Simulation summary

PBEsol gives Pb3STeSe (space group C2/m) (-1.2% biaxial strain in the (100) plane) a strain energy Es of 1.764 meV/atom and a half-trace of the in-plane stress tensor (compression negative) of -0.818 GPa.
PBEsol gives 413 MAX phase Ti4AlN3 (-1.2% biaxial strain in the (0001) plane) a strain energy Es of 4.542 meV/atom and a half-trace of the in-plane stress tensor (compression negative) of -5.802 GPa.
PBEsol predicts that Ta5Nb2 (space group I4/mmm) (-4.5% biaxial strain in the (001) plane) has a strain energy Es of 66.53 meV/atom and a half-trace of the in-plane stress tensor (compression negative) of -13.51 GPa.
PET-OMAD-S (machine-learned potential) predicts that Pb5ZnSe6 (space group C2/m) (+3% uniaxial strain along [001], other dimensions held) has a strain energy Es of 4.832 meV/atom and a tension-positive uniaxial stress of 1.821 GPa.